According to r2SCAN, a dilute Pd solute in CoB in Pnma has a Co-site substitutional solution enthalpy of Pd of 0.75 eV, a ΔH_sol(Pd on Co site) at saturation of 1.16 eV, a Pd_Co defect relaxation volume ΔV_rel of 5.6 Å3 and an Eb(Pd_Co–vacancy) of 0.15 eV.